Simulation summary

With r²SCAN, we obtain for W4YB in #63 a ρ of 14.03 g cm⁻³, an energy above the convex hull of competing phases of 183 meV atom⁻¹, an atomization energy per atom of 7.02 eV/atom and an electronic DOS g(EF) of 0.60 per eV per atom.
With r2SCAN+rVV10, we obtain for MoTe in #2 a ρ of 8.01 g cm⁻³, an energy above the convex hull of competing phases of 136 meV atom⁻¹, an atomization energy per atom of 4.37 eV/atom and an electronic DOS g(EF) of 0.02 per eV per atom.
Calculations on La2SiO4 in Pm with r²SCAN yield a ρ of 5.59 g cm⁻³, an energy above the convex hull of competing phases of 117 meV atom⁻¹ and an atomization energy per atom of 6.69 eV/atom.
With r²SCAN, we obtain for ThMn2AlGe in I4mm a ρ of 7.59 g cm⁻³, an energy above the convex hull of competing phases of 59 meV atom⁻¹, an atomization energy per atom of 4.42 eV/atom and an electronic DOS g(EF) of 0.58 per eV per atom.